Crystal, Space group, Case, Theory, Remark, Result
CoSn2, I4/mcm, "(100) surface, 9.4 Å film", LDA, -, density of states within about 0.2 eV of the Fermi level 0.701 states/eV per atom
Ti3GaC, No. 65, "neutral Ti interstitial, calculated in a cell of 30 atoms", r2SCAN, "doubtful: the average over energy may be far from the value at the Fermi level itself, and can even change the other way", density of states within about 0.4 eV of the Fermi level 0.637 states/eV per atom